First-principles data

1. a parallel bilayer of CdI2-type ZnBr2 on PtSe2 in AbC BcA stacking, sites lettered from the bottom, anions in capitals, strained to a common lattice: HSE06-D3(BJ) on r2SCAN+rVV10 geometries (remark: not checked against measurements; sensitive to the layer spacing, which this method didn't relax) energy relative to AbC AbC stacking 0.22 meV per unit cell
2. parallel bilayer CaCl2 (CdI2 prototype) in the laterally shifted AbC BcA stacking, stacking written from the bottom layer up, anion sites capitalized: HSE06-D3(BJ) on r2SCAN+rVV10 geometries (remark: not checked against measurements; sensitive to the layer spacing, which this method didn't relax) energy relative to AbC AbC stacking -14.51 meV per unit cell